Task: estimate the DFT-HSE06 result for Bi2RuOsO8 [P-1].
Answer: Heyd–Scuseria–Ernzerhof (HSE06) energy gap Eg 0.50 eV